{"formula": "RhBa2H2", "sg": "I4/mmm", "xc": "r2SCAN+rVV10", "barrier to sliding [meV/Å²]": 2.16, "barrier to sliding, at the harder gap if there are two [meV/Å²]": 2.16}
{"formula": "VO2", "sg": "P63/mmc", "xc": "r2SCAN+rVV10", "barrier to sliding [meV/Å²]": 1.39, "barrier to sliding, at the harder gap if there are two [meV/Å²]": 1.39}